Crystal & Space group & System & Theory & Remark & Result \\
\hline
Cd2HgS3 & I-4m2 & +2% biaxial strain in the (001) plane & r2SCAN meta-GGA & - & frequency of the lowest Γ-point optical mode (negative values denote imaginary frequencies) 31.76 1/cm \\
Mo2W3 & No. 12 & -1% biaxial strain in the (010) plane & DFT (PBE) & - & density of states within about 0.2 eV of the Fermi energy 0.532 states/eV per atom; E_strained − E_unstrained 5.109 meV per atom; ⟨σ∥⟩ (tension positive) -5.000 GPa \\
Ga4In3Sb7 & No. 160 & - & PET-OMat-S (machine-learned potential) & without LO-TO splitting & ω_max(Γ) 204 1/cm \\
BiO6Sn2Ta & No. 25 & - & HSE06 hybrid DFT & - & calculated minimum direct band gap 2.626 eV \\